Simulation summary

Within r2SCAN+rVV10, MgHg3Se4 (I-42m) is found to have a slope of E<sub>g</sub> versus pressure of 39.8 meV/GPa, a theoretical slope of E<sub>g</sub> versus the natural logarithm of volume of -2.09 eV, a theoretical change in the smallest direct energy gap per unit volumetric strain of -2.09 eV and an incompressibility K of 52.4 GPa. Within DFT-r2SCAN, BaF<sub>3</sub> (P2<sub>1</sub>/m, No. 11) is found to have an energy separation between the spin-up and spin-down valence band maxima of 0.10 eV and an E<sub>CBM</sub>(opposite spin) − E<sub>CBM</sub> of 7.37 eV. Within DFT-r2SCAN, YAlGe (Cmcm, No. 63) is found to have an intraband plasma frequency of 4.17 eV, an RMS Fermi velocity of 7.05 ×10⁵ m/s, a resistivity–mean free path product (ρλ) of 21.1 ×10⁻¹⁶ Ω m², a minimum plasma energy ħω_p of 3.38 eV, a plasma frequency along the direction where it is highest of 4.76 eV and a ρ × λ (best axis) of 15.3 ×10⁻¹⁶ Ω m². Within DFT-r2SCAN, lutetium niobate (LuNbO<sub>4</sub>) (P2/c, No. 13) is found to have an incompressibility K of 160 GPa. Within DFT-r2SCAN, LiTbS<sub>2</sub> (R-3m, No. 166) is found to have a ΔE(VB1–VB2) of 0.08 eV. HfTi2Ir (Immm) was studied in DFT-r2SCAN, where its volume per atom equals 17.1 A^3/atom. Within r2SCAN+rVV10, lead titanate (PbTiO<sub>3</sub>) (P2<sub>1</sub>/m, No. 11) is found to have a ΔE<sub>hull</sub> of 96 meV per atom, a cohesive energy of 5.82 eV/atom, a density of 7.24 g cm⁻³ and a formation energy per atom including spin-orbit coupling of -2.450 eV/atom. In the lab, PbTiO3 (macedonite, P4mm) shows a formation enthalpy of -1198.7 kJ/mol, or -2.4847 eV/atom (298.15 K). In the lab, PbTiO3 (macedonite, tetragonal, P4mm) shows a density of 7.82 g/cm³ (natural mineral). Within DFT-r2SCAN, In2WO6 (P42/mnm) is found to have a slope of E<sub>g</sub> versus pressure of 14.7 meV/GPa, a theoretical slope of E<sub>g</sub> versus the natural logarithm of volume of -2.84 eV, a theoretical change in the smallest direct energy gap per unit volumetric strain of -2.84 eV and an incompressibility K of 194 GPa. Within DFT-r2SCAN, Hf10Ga6C (P-31m) is found to have a mean imaginary dielectric constant ε₂ due to interband transitions at wavelengths of 800 to 2500 nm of 33. Within DFT-r2SCAN, Fe<sub>5</sub>Ni (Cmmm, No. 65) is found to have an interband ε<sub>2</sub> at 0.5 eV of 36, an interband ε<sub>2</sub> at 0.75 eV of 30, an interband ε<sub>2</sub> at 1 eV of 27, an interband ε<sub>2</sub> at 1.25 eV of 24, an interband ε<sub>2</sub> at 1.5 eV of 21 and an interband ε<sub>2</sub> at 2 eV of 17. barium ferrate (BaFeO<sub>4</sub>) (Pnma, No. 62) was studied in r2SCAN+U, where its electron density-of-states effective mass equals 12 mₑ, its effective conduction band density of states (300 K) equals 1.1e+21 per cm³, its energy difference from the first conduction band to the next with the same spin equals 0.00 eV, its hole effective mass equals 5.5 mₑ, its effective hole mass for density of states calculations equals 8.4 mₑ and its VB effective density of states at room temperature equals 6.1e+20 per cm³. Within r2SCAN+rVV10, TlHCl<sub>4</sub> (C2/c, No. 15) is found to have an E<sub>f</sub> of -0.78 eV/atom. Within DFT-r2SCAN, β-manganese sulfide is found to have a Mn 3d orbital occupancy per atom of 5.3, a centroid of the occupied Mn 3d PDOS (E<sub>VBM</sub> = 0) of -2.24 eV, a S 3p orbital occupancy per atom of 5.1 and a centroid of the occupied S 3p PDOS (E<sub>VBM</sub> = 0) of -2.89 eV. Within r2SCAN+SOC, Na<sub>2</sub>SrMgBi<sub>2</sub> (Pmc2<sub>1</sub>, No. 26) is found to have a magnitude of the valence-band spin splitting of 23 meV, a spin splitting of the conduction band of 52 meV and a spin-splitting coefficient α<sub>CB</sub> of 2.9 eV Å. ScHf<sub>2</sub>Ni<sub>4</sub>Si<sub>4</sub> (Immm, No. 71) was studied in DFT-r2SCAN, where its Sc 3d PDOS at E<sub>F</sub> (states/eV/Sc atom) equals 0.99, its Hf 5d PDOS at E<sub>F</sub> (states/eV/Hf atom) equals 0.47, its Ni 3d PDOS at E<sub>F</sub> (states/eV/Ni atom) equals 0.72 and its Si 3p PDOS at E<sub>F</sub> (states/eV/Si atom) equals 0.28. Within DFT-r2SCAN, Ti<sub>4</sub>C<sub>3</sub> (R-3m, No. 166) is found to have a mean imaginary dielectric constant ε₂ due to interband transitions at wavelengths of 800 to 2500 nm of 28.